{"compound": "HfZrGe₂O₈", "space_group": "I4̄m2, no. 119", "method": "PBEsol", "lowest optical phonon at the zone centre (negative if imaginary) [cm⁻¹]": 101.8}
{"compound": "TaVSe₅", "space_group": "Pm, no. 6", "method": "LAK", "remark": "doubtful: it includes the strain energy of another functional's geometry", "formation energy [eV/atom]": -0.45}
{"compound": "TiSSe", "space_group": "P6₃mc, no. 186", "system": "lattice fixed to that of SnSSe", "method": "PBE+D3(BJ)", "mean distance to the nearest neighbour [Å]": 2.529, "mean distance from the Ti site to its 6 nearest neighbours [Å]": 2.558}
{"compound": "PbNbO₃", "space_group": "Pm3̄m, no. 221", "system": "(001) in-plane biaxial strain of -2.4%", "method": "PBEsol", "density [g/cm³]": 9.041, "mean distance to the nearest neighbour [Å]": 2.151, "shortest distance from O to its first shell of neighbours [Å]": 1.971, "longest distance from O to its first shell of neighbours [Å]": 2.057, "strain normal to the (001) plane [%]": 1.867}
{"compound": "LaCuOSe", "space_group": "P4/nmm, no. 129", "system": "-1.5% equibiaxial strain in (110), other strain components zero", "experiment": "LaCuOSe (P4/nmm): hole mass 1.6 m_e (film, 1.7e+21 carriers per cm³, Mg-doped, degenerate, Drude analysis with Hall data, free-carrier absorption)", "method": "PBEsol", "hole mass (harmonic mean over directions) [m_e]": 0.556, "energy relative to the unstrained cell [meV/atom]": 5.203, "mean in-plane stress, positive in tension [GPa]": -3.127}
{"compound": "Na₂TeO₄", "space_group": "Fddd, no. 70", "method": "SevenNet-l3i5 (machine-learned potential)", "bulk modulus [GPa]": 29}
{"compound": "InVC₂", "space_group": "R3m, no. 160", "system": "+4.5% equibiaxial strain in (112̄0), other strain components zero", "method": "PBEsol", "mean distance to the nearest neighbour [Å]": 1.983, "shortest distance from V to its first shell of neighbours [Å]": 1.822, "longest distance from V to its first shell of neighbours [Å]": 2.105}
{"compound": "PtInAl", "space_group": "F4̄3m, no. 216", "method": "LDA", "bulk modulus [GPa]": 132}
{"compound": "Fe4Co3Ni", "space_group": "P4/mmm", "system": "+1.5% uniaxial strain along [110]", "method": "WC", "density of states within about 0.2 eV of the Fermi level [states/eV per atom]": 1.056, "spin polarisation near the Fermi level [%]": -71.46, "largest spin moment on one atom [μB]": 2.784}
{"compound": "Al4NP2Sb", "space_group": "P-4m2", "method": "LAK", "remark": "doubtful: it includes the strain energy of another functional's geometry", "formation energy [eV/atom]": -0.49}
{"compound": "Hg₄TeSeS₂", "space_group": "Cm, no. 8", "method": "SevenNet-l3i5 (machine-learned potential)", "formation energy [eV/atom]": -0.14}
{"compound": "RuNiSi₄", "space_group": "P4/mmm, no. 123", "method": "PET-OMat-S (machine-learned potential)", "shear modulus (Hill average) [GPa]": 45.31, "Young's modulus (Hill average) [GPa]": 123.7, "elastic constant C11 [GPa]": 218.1, "elastic constant C12 [GPa]": 100.7, "elastic constant C13 [GPa]": 131.7, "elastic constant C33 [GPa]": 207.1}